Simulation summary

According to DFT (PBEsol), delta-YH2 in Fm-3m (compare: elements) has a band gap calculated with the PBEsol functional of 0.00 eV. According to DFT (PBEsol), CuNiF7 in P-1 (compare: mixture) has a band gap calculated with the PBEsol functional of 0.09 eV.